W2Mo5C7 [P-6m2] by MGGAC => density of states N(E) averaged over approximately E$_F$ ± 0.4 eV 0.183 states/eV per atom
tetragonal La$_2$Ni$_2$Ga(100) surface [P4/mbm], film thickness 3.6 Å by PBEsol+DMFT => long-time d-shell moment in the paramagnet (maximum over sites) 0.029 μ_B, max. instantaneous d moment 1.018 μ_B, ratio of the quasiparticle effective mass to the band mass 1.069
orthorhombic Bi$_2$As$_2$Se$_3$O$_4$ [Amm2] by DFT (LDA) (remark: doubtful: it includes the strain energy of another functional's geometry) => heat of formation -0.76 eV per atom
tetragonal VIr$_2$Zn [P4/mmm], point defect $\mathrm{Ga_{Zn}}$, 1 out of 8 by DFT (r2SCAN) => density of states N(E) averaged over approximately E$_F$ ± 0.4 eV 0.678 states/eV per atom
IrB2 [Pmmn], (100) surface, 7.8 Å film by HSE03 => calculated energy gap 0.00 eV
cubic TiMn$_2$Sb [Fm-3m] by DFT-PBEsol => density of states N(E) averaged over approximately E$_F$ ± 0.2 eV 0.735 states/eV per atom, Fermi velocity averaged over the Fermi surface 2.156 10⁵ m/s, spin polarization near the Fermi level -61.90 %, Hill shear modulus 109.4 GPa, VRH Young's modulus 279.3 GPa, elastic modulus C$_{11}$ 330.3 GPa
monoclinic Cu [C2/m], point defect $\mathrm{Pd_{Cu}}$ (site 1 of 2), 1 out of 27 by DFT (r2SCAN) => density of states N(E) averaged over approximately E$_F$ ± 0.4 eV 0.267 states/eV per atom
MgGaAs [C2], (100) surface, 11.1 Å film by hybrid DFT (HSE06) (remark: doubtful) => calculated E$_g$ (direct) 0.429 eV
trigonal Pd$_2$In$_3$ [P-3m1] by DFT (r2SCAN) (remark: doubtful: the k-mesh, or the interpolation on it, may be too coarse) => length of lattice vector a 4.550 Å, c 5.565 Å [expt.: a = 4.52, c = 5.49 Å (D5_13)]
orthorhombic Ca$_2$Ag$_5$Zn$_5$ [Pmmm], point defect $\mathrm{Ca_{Ag}}^{0}$ (next to 5 Ag, 3 Ca and 4 Zn), supercell of 24 atoms by DFT-PBEsol => density of states N(E) averaged over approximately E$_F$ ± 0.4 eV 0.425 states/eV per atom
cubic V$_{15}$Al [Pm-3m], point defect $\mathrm{Va_{V}}^{0}$ (site 3 of 4), supercell size: 32 atoms, chemical potential limit: Al-rich by PET-OMAD-S (machine-learned potential) => formation energy E$_f$ 2.49 eV
tetragonal Pt$_5$Al [P4/mmm], point defect $\mathrm{Va_{Pt}}^{0}$ (site 2 of 3), supercell of 54 atoms by DFT-PBEsol => density of states N(E) averaged over approximately E$_F$ ± 0.4 eV 0.977 states/eV per atom
tetragonal CuIn$_2$AsSe$_2$(100) surface [I-4m2], film thickness 6.3 Å by AM05 (remark: doubtful) => work function φ 4.35 eV
β-KP2SbSe6 [P21], Ba substituting for K, 1 in 4 by PBE0 => calculated gap between the highest occupied and lowest unoccupied levels 1.569 eV, M$_{tot}$ per cell 1 μ_B, largest atomic spin magnetic moment 0.346 μ_B
D022 NbAl$_3$, point defect $\mathrm{Bi_{Nb}}$, 1 out of 9 by optB88-vdW (remark: doubtful: it includes the strain energy of another functional's geometry) => energy of substitution 5.51 eV
monoclinic WMo$_2$Ge$_3$Si$_3$ [Cm], point defect $\mathrm{Va_{Mo}}^{0}$ (next to 6 Ge and 4 Si), supercell of 27 atoms by DFT (r2SCAN) => mean outward displacement of first-shell atoms from the defect site -0.041 Å, maximum displacement of a host atom from its unrelaxed position 0.089 Å
bcc Ta(311) surface, film thickness 3.5 Å by DFT-PBEsol => calculated energy gap 0.00 eV [expt.: bulk Ta (Im-3m): band gap = 0 eV (a metal, no gap)]
Sc3Zn4Si2 [P-62m] by WC => heat of formation -0.67 eV per atom
CdHg6Te7 [R3m], neutral Hg interstitial, 42-atom cell by vdW-DF2 => largest atomic spin magnetic moment 0.010 μ_B
monoclinic CaAg$_2$ZnF$_8$(010) surface [C2/m], film thickness 10.3 Å by DFT (LDA) (remark: doubtful: it includes the strain energy of another functional's geometry) => specific surface energy 0.55 J/m^2
monoclinic SnSi$_5$Ge$_6$ [P2], point defect $\mathrm{P_{Ge}}$ (next to 3 Si and 1 Sn), 1 out of 12 by DFT (LDA) (remark: doubtful: it includes the strain energy of another functional's geometry) => energy of substitution 0.28 eV
rhombohedral LaHfAs$_2$(11-20) surface [R-3m], film thickness 10.0 Å by PET-OMat-S (machine-learned potential) => specific surface energy 1.10 J/m^2
hexagonal Sc$_3$RuGa$_2$Al$_3$(10-10) surface [P-62m], film thickness 11.4 Å by HSEsol => density of states N(E) averaged over approximately E$_F$ ± 0.2 eV 0.475 states/eV per atom
RbO4Br [Pnma], (100) surface, 14.1 Å film by N12-SX => ionization potential (IP) 8.26 eV